formula, symmetry, system, theory, remark, result
a-In-Zn-O (cation ratio In:Zn = 1:1), -, "O atom (neighbours In at 2.02 Å (which has 4 O), In at 2.04 Å (5 O), In at 2.27 Å (6 O)), melt-quench model no. 2, without defects, 1 eV smearing, energy calibration from the experimental ZnO peak position", r2SCAN with half a core hole, not checked against measurements; a learned potential made the glass, "σ_peak (O K-edge absorption, 1st of 4 peaks) 0.95 Mb; O K-edge XAS peak cross-section (peak 2 of 4) 0.73 Mb; σ_peak (O K-edge XAS, peak 3 of 4) 0.88 Mb; cross section at the 4th of 4 maxima in the O K-edge XANES 0.43 Mb"
"tetragonal (P42/nmc) HfO2 with Al on 12.5% of the cation sites and compensating vacancies on 3.12% of the O sites, with the dopants filling adjacent cation planes in turn, normal to the polar phase's a axis", -, "no applied stress or strain, modeled with a Hf28Al4O62 cell", HSE06 on r2SCAN+rVV10 geometries, "not checked against measurements; the tetragonal cell is distorted, and is tetragonal only on average", calculated bandgap (counting any defect levels) 6.1 eV
HN(CH3)2_ads on nickel (111), -, -, detailed balance with unit sticking on r2SCAN+rVV10//rev-vdW-DF2, the same calculation in rev-vdW-DF2 missed its lab check on binding energies, log10(kd/s⁻¹) for desorption at 200 °C 3.9; log10(kd/s⁻¹) for desorption at 300 °C 6.1; log10(kd/s⁻¹) for desorption at 400 °C 7.6
HF2⁻-induced splitting of GeF3-SnH3 (GeSn model cluster) at its Ge–Sn bond under aqueous conditions, -, "3 extra explicit H2O, [etchant] = 1 M, associative pathway", ωB97M-V/SMD//B3LYP-D4, this method missed its lab check, "electronic energy of the entrance-channel complex relative to the separated-reactant asymptote -32.8 kJ/mol; Eel(TS1) − Eel(separated reactants) for Ge–F bond formation with H transfer -31.7 kJ/mol; Eel(INT1, adduct) − Eel(separated reactants) -60.4 kJ/mol; electronic energy of the second transition state relative to the separated reactants (Ge-F forms and H transfer) -35.1 kJ/mol; electronic energy ΔE of intermediate 2 (adduct) referenced to the free reactants -53.8 kJ/mol; third-step (Ge–Sn bond scission) transition-state electronic energy relative to the reactants at infinite separation 44.5 kJ/mol"
4H-CSi, #186, "phosphorus-carbon pair (P(Si)–C(i)), 4H polytype, charge +1, spin 1, on the hexagonal site of Si, about Cs symmetry, nucleus: Si with 4 C at 1.82 to 1.90 Å, 2.56 Å from the atom with the most spin", HSE06, the isotropic part lacks core polarization, ²⁹Si isotropic hf coupling (Axx + Ayy + Azz)/3 -26.1 MHz; axial component b of the ²⁹Si hyperfine tensor (A∥ = a + 2b) -2.72 MHz
a-SiO2 with a surface OH coverage of 4.1 per nm², -, "reaction O-H* + GaCl3 → O-GaCl2* + HCl, cell footprint 1.45 nm², gas pressure set to 10 Pa", transition-state theory on optB88-vdW//r2SCAN+rVV10, not checked against measurements; one patch of a glass that a learned potential made; the reference surface relaxed to a lower form; the slab has a lower form, "Ea for desorption of the gaseous product (Arrhenius, 250 °C) 0.30 eV; base-10 logarithm of the product desorption rate constant in s⁻¹ at 250 °C 12.6"
"clean, 2×1-reconstructed (001) face of silicon", -, "band of the Ge-H stretch of GeH bonded to three Si (one mode per cell) at the reacting site after the step SiH3CH3(g) → SiH2CH3* + H* (at neighbouring atoms of two dimers in one row (bare Ge and bare Ge)), supercell cross-section 2.4 nm²", r2SCAN+rVV10, "not checked against measurements; this method's intensities are noisy on Si and Ge, and weak ones by twofold or more; the product may have lower forms", surface-normal component of the infrared intensity per cell 19 km/mol
aqueous SiH3-Br + OH⁻ reaction (Si-Br bond broken), -, "extra explicit H2O: 3, etchant: 1 mol/L, pathway: direct, no adduct", PBE0-D3(BJ)/SMD//B3LYP-D4, "this method missed its lab check; no saddle was found, so a constrained structure stands in for it; in ωB97M-V/SMD it lies below a neighboring minimum, so is no barrier from that side", activation free energy with respect to the isolated reactants at 25 °C (Si–Br scission with Si–O formation and H transfer) 30.4 kJ/mol
Al in place of Zr paired with a vacancy of O at the 180° domain wall on (010) in polar orthorhombic (Pca21) ZrO2, -, "with the tetragonal pattern reversed and the polar layers in register, which is locally Pbca, charge +1, defect at (0, 0, 0) and (0.25, -0.25, 0.25) of the non-polar parent's cell, 3-fold O site, one defect per 54 Å² of wall", LDA on r2SCAN+rVV10 geometries, "not checked against measurements; uncorrected for its images' field, which can attract the wall", "defect–wall interaction energy, with attraction counted as positive -0.004 eV; abs(ΔE) between the two domains 0.001 eV"
clean Mo(110) compared with amorphous SiO2 with an OH density of 4.1 nm⁻², -, "initial uptake of MoCl5 after the inhibitor N,N-dimethylaniline (100 Pa; a full layer wherever it stays), at 10 Pa precursor", transition-state theory on r2SCAN+rVV10 (no better than guessing on published processes), "this method missed its lab check on sticking probabilities; first steps on ideal surfaces, not a film's selectivity; one patch of a glass that a learned potential made; the slab has a lower form; this approach missed its lab check on selectivity; uptake on Mo(110) may be too high; uptake on SiO2 may be too low", log10 of the uptake rate ratio of Mo(110) to SiO2 at 250 °C 1.0; log10 of the uptake rate ratio of Mo(110) to SiO2 at 400 °C 1.8; log10 of the uptake rate ratio of Mo(110) to SiO2 at 550 °C 2.2
GaAs (gallium arsenide), #216, (111) extrinsic stacking fault, PBEsol on r2SCAN geometries, -, "electron potential-energy step across the fault, towards the cation face -0.003 eV"
reaction Rh(acac)3* → Rh(CH3C(O)CHC(CH2)O)(acac)2* + H* on Rh(111) precovered with 5.7 CO per nm², -, "1.57 nm² cell, acac: acetylacetonate", r2SCAN+rVV10//rev-vdW-DF2, the same calculation in rev-vdW-DF2 missed its lab check on clean surfaces' barriers; any barrier to entering the layer is left out; the slab's lower magnetic state isn't used, ETS relative to the gas-phase reactant -3.16 eV
NbAl3, I4/mmm, "interstitial F, most stable site, F next to 2 Al and 1 Nb, F taken from HF with release of H2", r2SCAN+rVV10 on rescaled r2SCAN geometries, not checked against measurements, E_sol (no ZPE) 2.05 eV; ΔE_sol (with r2SCAN ZPE correction) 2.01 eV
the gas-phase oxygen transfer CuCl + N2O → CuOCl + N2, -, -, ωB97X-D3(BJ), -, entropy change of the reaction at 298 K and 1 bar 14.1 J/(mol K); ZPE contribution to the enthalpy of reaction -9.4 kJ/mol
an N dangling bond (backed by three Ga) with added H near the interface of SiO2 on the polar faces of GaN, -, "1.0 Å into the GaN from interface 2, the N face, (000-1), of GaN against SiO2", r2SCAN, one site in one model; shallow levels aren't counted; a lower structure may be missing, stable charge state for EF from EV to EC in GaN 0.00 e
a-InGaZnO4, -, "Zn atom (with a share of the trapped electrons; neighbours O at 1.94 and 2.13 Å; H at 1.86 Å; nearest metal Ga at 2.46 Å; 1.75 Å from the defect) at an O vacancy holding one H (charge -1; as H on metal; the missing O was bonded to 1 In, 2 Ga and 1 Zn; nearest metals Zn at 1.8 Å, Ga at 2.2 Å, Ga at 2.4 Å, In at 2.5 Å and Ga at 2.9 Å)", r2SCAN, "a learned potential made the glass; it may ionize in a larger cell; metals trap two of the electrons, and in HSE06 such forms are almost never as stable as charge +1; includes a lasting rearrangement of the glass", "change in atomic-sphere s occupancy Δns (same atom, with the defect minus without) 0.09"
Al(CH2CHCH2)I2 on Al/Ir-terminated IrAl(110), -, -, rev-vdW-DF2, this method missed its lab check, "surface binding energy of the adsorbate, Eb (negative if bound) -3.72 eV; formation energy ΔEf with respect to solid aluminum and gaseous CH4, HI and H2 -2.26 eV"
"stack of α-In2Se3-type Ga2Se3 (fourfold side down), α-In2Se3-type Ga2Se3 (fourfold side up) and α-In2Se3-type Ga2Se3 (fourfold side up) (bottom to top) in AbBcA BaCcB CbAaC stacking", -, "atomic planes listed from the bottom, A/B/C for anions and a/b/c for cations", r2SCAN+rVV10, not checked against measurements, interlayer spacing between layers 1 and 2 from the bottom (nearest atomic planes) 3.212 angstrom; interlayer spacing between layers 2 and 3 from the bottom (nearest atomic planes) 3.285 angstrom
an O vacancy in amorphous In-Ga oxide (In:Ga = 1:1), -, mean over sites, HSE06 (relaxed in HSE06), a learned potential made the glass; not checked against measurements, "lowest one-hop vacancy diffusion barrier, q = +2 0.75 eV"
C6H9N3O2 molecule in water, -, "singlet, protonated at amine N and ring N; ligand, in any protonation state: L-histidinate", B3LYP-D4/C-PCM with 12 explicit outer waters, -, average number of HBs donated to the outer solvating waters 3.3; average number of solute–outer water hydrogen bonds with the solute as acceptor 5
diamond-cubic Ge, -, "fluorine interstitial, ground-state structure at each charge state q", DD-r2SCAN, -, "lowest principal value of the force dipole tensor at defect charge q = +1, Fermi level at the top of the valence band (positive when it dilates the crystal) 4.6 eV; intermediate principal value of the force dipole tensor (elastic dipole, positive for dilation of the crystal) in the +1 charge state, EF at the valence band top 4.8 eV; P1 in the +1 charge state for EF = Ev (elastic dipole principal values ordered P1 ≥ P2 ≥ P3, positive for dilatation of the crystal) 15.8 eV"
SiCH3* → CH3* + Si* on Mo(110) precovered with 12.5 C/nm², -, cell cross-section 1.12 nm^2, optB88-vdW//rev-vdW-DF2, "the same calculation in rev-vdW-DF2 missed its lab check on clean surfaces' barriers; the layer has a lower arrangement that the search missed; the barrier may be too high, as the path starts above the reactants' lowest state; the surface itself rearranges; counts from the reactant's rearranged layer; the top may be too high, as its layer is in a higher form than the reactant's; may include a further rebuilding of the surface; the barrier may be too low, as DFT didn't follow the whole path", "transition-state energy relative to that on the clean surface, both referenced to the gas phase 0.27 eV"
gas-phase protolysis WH2Cp2 + HCOOH → WH(HCOO)Cp2 + H2, -, -, transition-state theory with Eckart tunneling on r2SCAN-D4//ωB97X-D3(BJ), the same calculation in ωB97M-V missed its lab check on rates, common logarithm of the high-pressure limiting rate coefficient in cm³ molecule⁻¹ s⁻¹ at 100 °C -33.5; common logarithm of the high-pressure limiting rate coefficient in cm³ molecule⁻¹ s⁻¹ at 200 °C -29.3; common logarithm of the high-pressure limiting rate coefficient in cm³ molecule⁻¹ s⁻¹ at 300 °C -26.6; common logarithm of the high-pressure limiting rate coefficient in cm³ molecule⁻¹ s⁻¹ at 400 °C -24.6
ZnF2(110) with an extra ZnF2 formula unit, -, "added Zn atom (originally bonded to 5 F) carrying 2 Cl (the surface has 2 F fewer), 1.65 nm^2 surface supercell", r2SCAN+rVV10, -, "Bader charge of the Zn atom 1.33 e; total Bader charge of the ligands -1.16 e; outward relaxation of the Zn atom 0.12 angstrom; shortest surface bond of the Zn atom 2.08 angstrom; CN of Zn to the surface (remaining bonds, excluding ligands) 3"
gas-phase ion-pair formation e⁻ + SnMe(CF3) → Sn(CF3)⁺ + CH3⁻ + e⁻, -, -, PBE0-D3(BJ)//ωB97X-D3(BJ), not checked against measurements, 0 K thermochemical limit for the reaction 10.14 eV
aqueous Ga–P oxidation reaction between Cl2 and the Ga(OH)2(H2O)–PH2 molecular cluster model of GaP, -, "stepwise oxidative pathway, 1 M etchant, 3 added explicit waters", ωB97M-V/C-PCM//B3LYP-D4, "this method missed its lab check; in ωB97M-V/SMD it lies below a neighboring minimum, so is no barrier from that side; the vibrations don't confirm a saddle; includes the metal's uptake of water; the metal may hold too few waters", "Gibbs energy of the third transition state relative to the separated reactants (Ga-Cl forms and P-Cl breaks, 25 °C) -226.6 kJ/mol"
reaction CoI2⁺(g) → CoI(g) + I⁺(g), -, -, ωB97M-V//ωB97X-D3(BJ), "not checked against measurements; includes a large, rough spin-orbit shift; a ground state's spin is unsure", energy change on dissociation at 0 K 3.38 eV
"amorphous Si2N2O with 1.7 NH2, 3.4 OH and 3.4 NH per nm²", -, "SiH3Cl adsorbed, 1.18 nm² cell", transition-state theory on r2SCAN+rVV10, not checked against measurements; one patch of a glass that a learned potential made; the slab has a lower form, Arrhenius desorption activation energy of the intact molecule at 250 °C 0.33 eV; log10 of the desorption prefactor of the molecularly adsorbed species in s⁻¹ at 250 °C 15.7; log10(k_des/s⁻¹) for molecular desorption at 150 °C 11.8; log10(k_des/s⁻¹) for molecular desorption at 250 °C 12.5; log10(k_des/s⁻¹) for molecular desorption at 350 °C 13.0
HCl adsorbed on bare bixbyite Y2O3(111), -, "coverage 0.52 per nm², intact", RPA+rSE@PBEsol//r2SCAN+rVV10, "not checked against measurements; at best metastable, as a reacted form is lower in r2SCAN+rVV10", "adsorption energy, negative when adsorption is favourable -0.44 eV"
N_O defect in a-In-Ga-Zn-O with a cation ratio of In:Ga:Zn = 1:2:1, -, "first coordination shell of the O site before defect formation: Ga 1.88 Å, Zn 2.03 Å, Zn 2.12 Å, In 2.32 Å", DD-PBE0, "a learned potential made the glass; not checked against measurements, and a related check on crystals missed; one site in one model", (+/-) thermodynamic transition level below the conduction band edge 1.87 eV; (+/-) thermodynamic transition level above the valence band edge 1.93 eV
N dangling bond (back-bonded to two Si atoms) with added H near the Si4O5N2/Si(001) interface, -, 4.5 Å into the a-Si4O5N2 from interface 2, r2SCAN, one site in one model; this method missed its lab check, "N-H bond length, charge state 0 1.012 angstrom; harmonic N-H stretch frequency at charge 0 3558 cm-1; anharmonic N–H stretching frequency, charge state 0 3417 cm-1; harmonic N–D stretching frequency, charge state 0 2600 cm-1; anharmonic N-D stretching frequency, charge state 0 2524 cm-1"
amorphous InGaZnO_x (In/Ga/Zn molar ratio 2/1/3), -, "H atom (of a hydroxyl; nearest O at 0.979 and 1.95 Å; its O has Zn at 2.01 Å (which has 4 O), Zn at 2.02 Å (4 O), Zn at 2.04 Å (4 O)) at interstitial H (charge +1; as a hydroxyl; nearest metals Zn at 2.5 Å, Zn at 2.5 Å, In at 2.7 Å, Zn at 2.7 Å and In at 3.0 Å)", r2SCAN, "such values missed their lab check, which had only other elements; a learned potential made the glass", ²H quadrupole coupling constant C_Q 0.252 MHz; ηQ 0.02